ZrCl4/α-cristobalite SiO2(101), surface groups: 2.4 OSiMe3 nm⁻² + 2.4 OH nm⁻², coverage 0.61 per nm², intact by CCSD(T)-corrected RPA+rSE//r2SCAN+rVV10 (remark: not checked against measurements; distant slab atoms move, so it may depend on the cell's size; one of several forms of this termination) → ΔE_ads (negative means binding) -0.96 eV